Calculated properties

| formula | space group | system | method | remark | result |
|---|---|---|---|---|---|
| Al-substituting Co at the [001] symmetric tilt Σ5 (310) grain boundary in CsCl-type RhAl | - | most stable site, one solute atom per 0.84 nm² | r2SCAN | - | shortest Co-Al distance from the solute 2.37 Å; shortest Co-Rh distance from the solute 2.56 Å; Hirshfeld magnetic moment of the Co solute 1.94 μB; Voronoi volume of the Co solute 14.4 Å³ |
| the gas-phase protolysis MoF6 + CH3SH → Mo(CH3S)F5 + HF | - | - | PBE0-D3(BJ)//ωB97X-D3(BJ) | the same calculation in ωB97M-V missed its lab check on activation energies | activation enthalpy at 298 K (from separated reactants, singlet path) 51.4 kJ/mol |
| monoclinic zirconia | - | interstitial Fe atom, in the lowest form on its migration path | r2SCAN | the supercell may bias an open shell's anisotropy; not checked against measurements | lowest principal value of the elastic dipole (positive if it expands the crystal) (charge 0) 3.6 eV; middle principal value of the elastic dipole (positive if it expands the crystal) (charge 0) 7.1 eV; highest principal value of the elastic dipole (positive if it expands the crystal) (charge 0) 15.8 eV |
| pyridine adsorbed on graphite(0001) | - | coverage 0.77 per nm², intact | r2SCAN+rVV10 | - | adsorption energy (negative if bound) -0.49 eV |
| zinc-blende gallium phosphide | F-43m, no. 216 | interstitial H atom adjacent to Si substituting for Ga, charge +1, spin 1/2, about C3v symmetry, nucleus: P with 4 Ga at 2.34 to 2.36 Å, 3.56 Å from the atom with the most spin, mean of 3 alike | HSE06 | this charge is never the stable one; the isotropic part lacks core polarization | principal ³¹P hyperfine value (smallest in size) 27.6 MHz; principal ³¹P hyperfine value (middle in size) 28.6 MHz; principal ³¹P hyperfine value (largest in size) 39.9 MHz |
| antipolar orthorhombic (Pbca) ZrO2 with Al on 3.12% of the cation sites and H on 1.56% of the anion sites | - | stress-free, one quasi-random Zr31AlO63H cell | HSE06 on r2SCAN+rVV10 geometries | not checked against measurements | calculated band gap (counting any defect levels) 5.32 eV |
| SiO$_2$(101)-supported Nb_6 (α-cristobalite phase, 2.4 –OSiMe3 and 2.4 –OH per nm² of surface) | - | lowest heaped or upright form | r2SCAN+rVV10 | may include a change of the surface itself; an atom lies within the surface | shortest Nb-Nb distance within the cluster 2.29 Å; shortest distance to a surface O atom 2.11 Å; net Bader charge on the cluster 1.57 e; net Hirshfeld spin moment on the cluster 0.1 μB; adhesion energy against the free cluster frozen in this shape (positive if bound) 3.01 eV |
| loss of one Cl atom from adsorbed MoOCl$_3$ to the Mo(110) surface, leaving MoOCl$_2$* and Cl*, at a CO precoverage of 10.7 per nm² | - | 1.12 nm² cell | RPBE//rev-vdW-DF2 | the saddle has no imaginary mode on a rigid slab; the top lies below the separated reactants or products | energy of the transition state relative to the gas-phase reactant 2.67 eV; energy of the transition state less that on the clean surface, both relative to the gas 5.68 eV |
| aqueous cleavage of the Si-C bond of SiF3-CH=CH2 (a cluster model of a low-k film, as made or after a plasma) by acid hydrolysis with H3O⁺ | - | 3 further explicit waters, etchant at 1 mol/L, an alternative to the lowest path found, associative path | PBE0-D3(BJ)/SMD//B3LYP-D4 | this method missed its lab check; probably too high, as the hydronium must stay beside the bond | Gibbs energy barrier at 25 °C (largest rise from the reactants or any minimum reached first) 141.7 kJ/mol |
| bare (-111) surface of monoclinic HfO$_2$ | - | F atom (in F5W; bonded to W; 2.8 Å above the adsorbate-free surface's top heavy atom) of the adsorbed product of the step WF6 → WF5* + F*, coverage 0.76 per nm² | r2SCAN+rVV10 | the product may have lower forms | bond length F-W 1.86 Å |
| bimolecular gas-phase abstraction step CH$_3$ + SiH(CH$_3$)$_3$ → CH$_4$ + Si(CH$_3$)$_3$ | - | - | transition-state theory with Eckart tunneling on ωB97M-V//ωB97X-D3(BJ) | - | log10 of the reaction probability per collision (100 °C, high-pressure limit) -8.4; log10 of the reaction probability per collision (200 °C, high-pressure limit) -7.4; log10 of the reaction probability per collision (300 °C, high-pressure limit) -6.8; log10 of the reaction probability per collision (400 °C, high-pressure limit) -6.3 |
| atomic S on the Si-terminated MnP-type RhSi(011) surface | - | axes b < a < c, 1.3 S atoms/nm², most stable site | RPBE on rescaled rev-vdW-DF2 geometries | the same calculation in rev-vdW-DF2 missed its lab check on pure metals | adsorption energy (S taken from gaseous H2S minus H2, negative if exothermic) -0.51 eV |
| Ni(PF$_3$) on Ni-terminated δ-Ni$_2$Si(100) (b < a < c setting) with 8.6 SiCl nm⁻² preadsorbed | - | 1.05 nm² cell | rev-vdW-DF2 | the layer rearranges into a higher form than its reference, and a lower one may exist; the layer has a lower arrangement that the search missed | shortest bond from adsorbate Ni to surface Ni 2.56 Å; Ni-P bond length within the adsorbate 2.18 Å; F-P bond length within the adsorbate 1.57 Å |
| β-gallium oxide | - | Cl substituting for O adjacent to Be substituting for Ga, charge +1, spin 1/2, on the Ga site with 4 O at a mean 1.84 Å and the O site with 3 Ga at a mean 1.91 Å, about C1 symmetry, nucleus: Cl with 1 Be at 2.15 Å and 2 Ga at 2.36 to 2.40 Å, part of the defect, 2.89 Å from the atom with the most spin | PBEsol on HSE06 geometries | - | quadrupole coupling eQVzz/h of ³⁵Cl 15.6 MHz; net spin on the atom (in its Voronoi cell) 0.035 electrons |
| NH$_2$O⁻ attack on GeH$_2$(SiH$_3$)–H (molecular model of SiGe) in water with rupture of the Ge–H bond | - | 3 further explicit waters, etchant at 1 mol/L, associative path | ωB97M-V/SMD//B3LYP-D4 | this method missed its lab check; ωB97M-V's barriers for Ge and SiGe are far above those from measured etch rates | Gibbs energy barrier at 25 °C (largest rise from the reactants or any minimum reached first) 122.8 kJ/mol; log10 of the Eyring rate per bond in s⁻¹ (25 °C, 1 mol/L of etchant) -8.7; log10 of the second-order Eyring rate constant per bond in L mol⁻¹ s⁻¹ (25 °C, dilute limit) -8.7 |
| a single Au adatom on Ag(110) | - | - | transition-state theory on RPBE with r2SCAN+rVV10's prefactor | the same calculation in r2SCAN+rVV10 missed its lab check on barriers | rate per path of hopping in the easiest direction (25 °C) 9.3e+06 s⁻¹; rate per path of hopping in the easiest direction (100 °C) 1e+08 s⁻¹; rate per path of hopping in the easiest direction (250 °C) 1.6e+09 s⁻¹; rate per path of hopping in the easiest direction (400 °C) 7.2e+09 s⁻¹ |
| aqueous cleavage of the Si-O bond of SiF-O at a corner of the cube Si8O12, whose other corners bear H (a cluster model of SiO2) by HF2⁻ | - | 3 further explicit waters, etchant at 1 mol/L, associative path | LC-ωPBE-D3(BJ)/SMD//B3LYP-D4 | this method missed its lab check | Gibbs energy of the reactant complex relative to the separated reactants (25 °C) 33.4 kJ/mol; Gibbs energy of the first transition state relative to the separated reactants (Si-F forms, 25 °C) 49.8 kJ/mol; Gibbs energy of the first intermediate relative to the separated reactants (adduct, 25 °C) 31.4 kJ/mol; Gibbs energy of the second transition state relative to the separated reactants (Si-F forms and H transfer, 25 °C) 52.5 kJ/mol; Gibbs energy of the second intermediate relative to the separated reactants (adduct, 25 °C) 40.7 kJ/mol; Gibbs energy of the third intermediate relative to the separated reactants (adduct, 25 °C) 27.0 kJ/mol |
| transition state in the aqueous oxidation of the Si-H bond of Si(GeH3)3-H (a cluster model of SiGe) by H2O2 with HF | - | 3 further explicit waters, etchant at 1 mol/L, its parts already together, one-step oxidation; at this point: Si-O forms, H-O forms, Si-H breaks, O-O breaks and 4 H transfers | ωB97M-V/SMD//B3LYP-D4 | - | Si-H Wiberg bond order (bond to the leaving group) 0.72; intrinsic atomic orbital charge on the central Si 0.43 e; intrinsic atomic orbital charge on the leaving H -0.10 e; Si-O Wiberg bond order (forming bond) 0.39 |
| InAl$_3$As$_4$ | P-43m, no. 215 | Ir substituting for Al, an ordered alloy | DD-RSH-CAM | - | distance from the Ir atom to its nearest neighbour, As (charge +2) 2.36 Å; displacement of the Ir atom from the lattice site (charge +2) 0.01 Å; distance from the Ir atom to its nearest neighbour, As (charge +1) 2.39 Å; displacement of the Ir atom from the lattice site (charge +1) 0.02 Å; distance from the Ir atom to its nearest neighbour, As (charge 0) 2.40 Å; displacement of the Ir atom from the lattice site (charge 0) 0.12 Å |
| the aqueous cleavage of the Si-O bond of Si(OCH3)2(CH=CH2)-OCH3 by acid hydrolysis with H3O⁺ | - | 3 further explicit waters, etchant at 1 mol/L, an alternative to the lowest path found, associative path | PBE0-D3(BJ)/SMD//B3LYP-D4 | this method missed its lab check; probably too high, as the hydronium must stay beside the bond | Gibbs energy barrier at 25 °C (largest rise from the reactants or any minimum reached first) 83.1 kJ/mol |
| wet-chemical oxidation of the Si-Si bond in the silicon model cluster SiH$_3$-SiH$_3$ by aqueous HO$_2$⁻ | - | 1 further explicit water, etchant at 1 mol/L, multistep oxidation | PBE0-D3(BJ)/SMD//B3LYP-D4 | this method missed its lab check; the change with temperature is unreliable; with so few waters the barrier may be far off | log10 of the Eyring rate per bond in s⁻¹ (80 °C, 1 mol/L of etchant) 7.3 |
| antipolar orthorhombic (Pbca) HfO2 with Y on 12.5% of the cation sites and compensating vacancies on 3.12% of the O sites, with the dopants clustered on neighbouring sites | - | stress-free, Hf28Y4O62 cell | PBEsol | not checked against measurements | energy relative to the polar Pca21 phase -13.3 meV per formula unit |
| clean amorphous Al$_2$O$_3$ | - | Cl atom (bonded to B, and to Al of the surface; one of 2 alike) of intact adsorbed BCl3, coverage 0.90 per nm² | HSE06 ΔSCF on r2SCAN+rVV10 geometries | not checked against measurements; one small patch, and a learned potential made the glass; at best metastable, as a reacted form is lower; a bond of the surface opens | core-level Cl 2p3/2 binding-energy shift (relative to Cl bonded to B in gaseous BCl3) -1.35 eV |
| clean (10-10) surface of β-Si$_3$N$_4$ | - | Cl atom (bonded to Si, and to Si of the surface) of intact adsorbed SiH2Cl2, coverage 0.76 per nm² | PBEsol ΔSCF on r2SCAN+rVV10 geometries | not checked against measurements; at best metastable, as a reacted form is lower | core-level Cl 2p3/2 binding-energy shift (relative to Cl bonded to Si in gaseous SiH2Cl2) 0.23 eV |
| In-Ga-Zn oxide (amorphous, 3:2:1 metal atomic ratio) | - | H atom (neighbours In at 1.98 Å (which has 4 O), In at 2.01 Å (5 O); nearest O at 2.68 and 2.70 Å) at an O vacancy holding one H (charge +1; as H on metal; the missing O was bonded to 2 In, 1 Ga and 1 Zn; nearest metals In at 2.0 Å, In at 2.1 Å, Ga at 2.7 Å, Zn at 2.9 Å and Zn at 3.0 Å) | r2SCAN | such values missed their lab check, which had only other elements; a learned potential made the glass | quadrupole coupling C_Q of ²H 0.039 MHz; field-gradient asymmetry η 0.32 |
| adsorbate-free Ir(111) surface | - | ordered monolayer of the carboxylic acid C7H5F9O2 (R-COOH → RCOO* + ½ H2, R = 1H,1H,2H,2H-perfluorohexyl) | rev-vdW-DF2 | not checked against measurements; a thicker slab probably binds a little more strongly; a small difference, which magnifies errors | reaction energy per added molecule (on going from 2.24 to 2.62 per nm², negative if favourable) -1.3 eV; reaction energy per added molecule (on going from 2.62 to 3.14 per nm², negative if favourable) -1.3 eV |
| a-InGaZnO$_4$ functionalized with OH at 6.9 groups/nm² | - | surface O atom (bonded to Zn and Ga, and to Zr of the adsorbate; 0.5 Å below the adsorbate-free surface's top heavy atom) beside the adsorbed product of the step O-Zr(C5H5)(NMe2)2* + H2O → O-Zr(C5H5)(NMe2)(OH)* + HNMe2 (earlier: ZrCp(NMe2)3 binds at O-H and loses NMe2 as HNMe2), coverage 0.86 per nm² | r2SCAN on r2SCAN+rVV10 geometries | one small patch, and a learned potential made the glass; the surface is metastable, as it has a lower form; the product may have lower forms | Bader charge of O (ground state) -1.28 e; Bader charge of O (with the core hole, counting its charge) -0.80 e |
| second transition state in the aqueous cleavage of the Si-O bond of Si(OSi(OH)3)2(OH)-OSi(OH)3 (a cluster model of SiO2) by water (helped by H3PO4) | - | 3 further explicit waters, etchant at 1 mol/L, associative path; at this point: H transfer | ωB97M-V/SMD//B3LYP-D4 | - | Si-O Wiberg bond order (bond to the leaving group) 0.47; intrinsic atomic orbital charge on the central Si 1.90 e; intrinsic atomic orbital charge on the leaving O -0.91 e |
| Si$_3$N$_4$/Al$_{0.25}$Ga$_{0.75}$N stack with interfaces on the polar Al$_{0.25}$Ga$_{0.75}$N faces | - | interstitial H (charge -1; 4.6 Å into the Al0.25Ga0.75N from the interface at the N face (000-1) of Al0.25Ga0.75N; nearest its centre are H at 0.0 Å, Al at 1.8 Å and Al at 1.8 Å) in a stack | PBEsol on HSE06 geometries | atoms' shifts narrowly missed their lab check; one small model of the interface | initial-state Ga 2p binding-energy shift caused by the defect (one atom 2.6 Å from the defect's centre) -0.33 eV; initial-state Al 2p binding-energy shift caused by the defect (one atom 2.7 Å from the defect's centre) -0.33 eV; initial-state Ga 2p binding-energy shift caused by the defect (one atom 3.6 Å from the defect's centre) -0.50 eV; initial-state Al 2p binding-energy shift caused by the defect (mean over 2 atoms 3.7 Å from the defect's centre) -0.50 eV; initial-state Ga 2p binding-energy shift caused by the defect (one atom 3.7 Å from the defect's centre) -0.50 eV |
| non-crystalline In-Zn oxide of metal composition In:Zn = 2:1 | - | O atom (bonded to 2 In and 2 Zn; 2.89 Å from the defect) at interstitial H (charge -1; as a hydroxyl; nearest metals Zn at 2.1 Å, Zn at 2.4 Å, In at 2.7 Å, In at 2.8 Å and In at 2.9 Å) | HSE06 on r2SCAN geometries | such values missed their lab check; a learned potential made the glass; it may ionize in a larger cell; metals trap two of the electrons, and in HSE06 such forms are almost never as stable as charge +1 | quadrupole coupling C_Q of ¹⁷O -1.86 MHz |
| non-crystalline In-Zn oxide of metal composition In:Zn = 1:2 | - | O atom (bonded to 1 In and 3 Zn; 2.88 Å from the defect) at an O vacancy holding one H (charge +1; as H on metal; the missing O was bonded to 1 In and 3 Zn; nearest metals Zn at 1.9 Å, Zn at 1.9 Å, In at 2.4 Å, Zn at 2.8 Å and In at 3.0 Å) | r2SCAN | not checked against measurements; a learned potential made the glass; includes a lasting rearrangement of the glass; without the cell's charged background, about 0.2 eV higher per unit of positive charge; with the core hole its sign may differ | initial-state O 1s binding-energy shift (relative to its element's mean in the defect-free film) 0.39 eV; initial-state O 1s binding-energy shift (relative to the same atom without the defect) -0.26 eV |
| breaking of the Ga-O bond in a cluster model of Ga$_2$O$_3$, GaF$_2$(H$_2$O)-OGa(OH)$_2$(H$_2$O), on reaction with HF in the aqueous phase | - | 3 further explicit waters, etchant at 1 mol/L, a path on which the metal first binds the new group | LC-ωPBE-D3(BJ)/SMD//B3LYP-D4 | this method missed its lab check; the change with temperature is unreliable; the metal has fewer neighbors than in many solids, so may react far more easily than its film; the metal may hold too few waters; ωB97M-V's barriers on metals are below measured ones; forms with a further bridge, which can be much lower, were left out | log10 of the Eyring rate per bond in s⁻¹ (80 °C, 1 mol/L of etchant) 7.4 |